compound	space group	case	method	remark	result
the reaction (Cp)* → CHCHCHCHCH* on Si-terminated NiSi2(111)	-	-	optB88-vdW//rev-vdW-DF2	not checked against measurements	reaction energy (each species adsorbed separately) 0.39 eV
gaseous Zr(NH2)4	-	name: tetraamidozirconium	binary-encounter-Bethe (BEB) theory on Hartree-Fock orbitals with an ωB97M-V threshold	not checked against measurements; Hartree-Fock's electronic state may differ from DFT's	total electron-impact ionization cross section at 70 eV 15.1 Å²; total electron-impact ionization cross section at 100 eV 14.8 Å²; total electron-impact ionization cross section at 200 eV 11.9 Å²; total electron-impact ionization cross section at 500 eV 7.09 Å²; total electron-impact ionization cross section at 1000 eV 4.32 Å²
hydroxylated beta-Ga2O3 (010) surface with 5.8 terminal and 5.8 bridging OH groups per square nanometre	-	reaction OH* + MeSO3H → O3SMe* + H2O (surface group's replacement), 1.37 nm² cell	RPBE//r2SCAN+rVV10	not checked against measurements	adsorption energy before reaction (negative if bound) 0.11 eV; reaction energy (from the separated reactants to the separated products) -0.28 eV; reaction energy (from the separated reactants to the adsorbed products, before desorption) -0.38 eV; desorption energy of the gaseous product 0.10 eV
the gas-phase dissociation Pd(allyl)(OH) → Pd(allyl) + OH	-	-	ωB97M-V//ωB97X-D3(BJ)	not checked against measurements; unsure, as CCSD(T) disagrees	bond dissociation energy at 0 K 3.23 eV
organosilicate glass (SiCOH) with one methyl group to each Si (modelled as Si22C22O33H66)	-	reaction Si-CH3 + H2O → Si-OH + CH4 of one molecule with one Si-CH3 bond, at one 1.84 Å bond picked as typical, with the attacked Si bonded to 3 O and 1 C, and the leaving C to 3 H and 1 Si at angles of 109°, 111° and 113° to the bond	PBE0-D3(BJ) on r2SCAN+rVV10 geometries	not checked against measurements; the glass is a bond-switching model	energy of the molecule beside the bond before it reacts (relative to the free gas and the empty glass) -0.05 eV
Si-Si scission by HF2⁻(aq) (Si model cluster: SiH(SiH3)2-SiH3)	-	3 further explicit waters, etchant at 1 mol/L, associative path	DLPNO-CCSD(T)/CBS//B3LYP-D4 plus ωB97M-V/SMD solvation	this method missed its lab check; the change with temperature is unreliable	log10 of the Eyring rate per bond in s⁻¹ (80 °C, 1 mol/L of etchant) -6.5
two-atom system of uncharged Co and Pb in free space	-	lowest electronic state found, relative to the separate atoms	scalar-relativistic MP2	not checked against measurements; lacks spin-orbit coupling, which matters here	interaction energy (1 Å apart) 189.3 eV; interaction energy (1.1 Å apart) 121.4 eV; interaction energy (1.2 Å apart) 78.17 eV
β-Si3N4(0001) surface with 6.0 NH2/nm² and 6.0 NH/nm²	-	reaction N-H* + MoCl5 → N-MoCl4* + HCl (first ligand exchange), 1.50 nm² cell	RPBE//r2SCAN+rVV10	r2SCAN+rVV10 missed its lab check on barriers; a lower path may exist; includes a rearrangement after desorption	overall barrier (largest rise from any state to a later one, desorption included) 0.65 eV
amorphous SiO2 surface bearing 4.1 OH per square nanometer	-	etch step (*O)3Si(OH) + H2O(g) → (*O)2Si(OH)2 + *OH (H2O breaking the Si-O back bond, with a neighbouring group of the surface as the proton's relay), at the Si that starts bonded to O at 1.59, O at 1.62, O at 1.64 and O at 1.65 Å, whose 1.65 Å bond breaks, 1.45 nm² cell	r2SCAN+rVV10	one patch of a glass that a learned potential made; one site of one small amorphous model; the surface is metastable, as it has a lower form	Si-O distance at the transition state (a bond that the reaction forms) 1.78 Å; O-H distance at the transition state (a bond that the reaction forms, shorter of two) 1.06 Å; O-H distance at the transition state (a bond that the reaction forms, longer of two) 1.21 Å; O-H distance at the transition state (a bond that the reaction breaks, shorter of two) 1.25 Å; O-H distance at the transition state (a bond that the reaction breaks, longer of two) 1.42 Å; Si-O distance at the transition state (a bond that the reaction breaks) 1.92 Å
baddeleyite-type hafnia	-	carbon atom occupying an oxygen lattice site (CO), threefold O site, charge +4, C relaxed off the site, like an interstitial beside a vacancy, no free-carrier scattering, 1e20 defects/cm³	HSE06 (partly with r2SCAN force constants) + T-matrix and Boltzmann transport	the same calculation in r2SCAN missed its lab check on dopants that give free carriers; the host's anharmonic force constants fit less well than usual	mean phonon-defect scattering rate from the mass change alone (1.5 THz) 0.00057 ns⁻¹; mean phonon-defect scattering rate from the mass change alone (2 THz) 0.0017 ns⁻¹; mean phonon-defect scattering rate from the mass change alone (3 THz) 0.0084 ns⁻¹; mean phonon-defect scattering rate from the mass change alone (4 THz) 0.054 ns⁻¹; mean phonon-defect scattering rate from the mass change alone (6 THz) 0.97 ns⁻¹; mean phonon-defect scattering rate from the mass change alone (8 THz) 14 ns⁻¹
neutral K atom interacting with a second neutral K atom in vacuum	-	lowest electronic state found, relative to the separate atoms	scalar-relativistic MP2	not checked against measurements	interaction energy (0.2 Å apart) 7126.9 eV; interaction energy (0.25 Å apart) 4585.5 eV; interaction energy (0.3 Å apart) 3089.4 eV; interaction energy (0.35 Å apart) 2121.0 eV; interaction energy (0.4 Å apart) 1510.1 eV; interaction energy (0.45 Å apart) 1112.6 eV
reaction Ir(EtCp)(cod)(g) + 67/4 O2(g) → Ir(s) + 15 CO2(g) + 7 H2(g) + 7/2 H2O(g)	-	cod: 1,5-cyclooctadiene	optB88-vdW//rev-vdW-DF2	this method missed its lab check, putting depositions too far uphill	electronic reaction energy -67.19 eV; reaction free energy with each gas at 1 bar (200 °C) -72.58 eV; reaction free energy with each gas at 1 bar (300 °C) -73.52 eV; reaction free energy with each gas at 1 bar (400 °C) -74.49 eV
zincblende indium(III) phosphide	F-43m, #216	indium vacancy (VIn), charge 0, spin 1/2, about Cs symmetry, nucleus: In with 3 P at 2.59 to 2.60 Å, with the most spin	PBEsol on HSE06 geometries	a lower, rearranged state exists; the state is in doubt	net spin on the atom (in its Voronoi cell) 0.295 electrons
YNi4P2	P42/mnm	r2SCAN structure	r2SCAN + spin-orbit coupling + Boltzmann transport with a constant relaxation time	the same calculation in r2SCAN missed its lab check on Hall coefficients for a constant mean free path	ordinary weak-field Hall coefficient at 295 K (negative if electron-like) (field along a) 3.53 ×10⁻¹⁰ m³/C; ordinary weak-field Hall coefficient at 295 K (negative if electron-like) (field along c) 9.20 ×10⁻¹⁰ m³/C; ordinary weak-field Hall coefficient at 295 K (negative if electron-like) (averaged over directions) 5.42 ×10⁻¹⁰ m³/C
bare tungsten(110)	-	reaction SiH3(NiPr2) → SiH2(NiPr2)* + H* (SiH3(NiPr2) = (diisopropylamino)silane) at a full inhibitor layer of aniline (bound by aniline → C6H6N* + ½ H2; 2.0 per nm²), 1.48 nm² cell	r2SCAN+rVV10	-	Bader charge of the reacting Si atom at the transition state 1.51 e; Bader charge of the reacting H atom at the transition state -0.47 e
SiH3CH2CHCH2 on Ni/Si-terminated NiSi(111)	-	-	RPBE//rev-vdW-DF2	the same calculation in rev-vdW-DF2 missed its lab check; some starts fell apart, so it may be short-lived	adsorption energy (negative if bound) -0.73 eV; formation energy (against CH4(g), SiH4(g) and H2(g)) 2.64 eV